DFT results

[r²SCAN+rVV10] hexagonal cadmium hydroxide chloride (Cd(OH)Cl) (P63mc), (10-10) surface plane (remark: may be polar): γ_surf = 1.33 J m⁻²
[r²SCAN] LiSc3Ru2 (P-3m1), (10-10) surface: γ_surf = 1.40 J m⁻²
[r²SCAN] (211)-oriented tetragonal CoHf2 surface (I4/mcm): γ_surf = 2.09 J m⁻²
[r²SCAN] (100)-oriented cubic WV4Ti surface (F-43m): γ_surf = 2.72 J m⁻²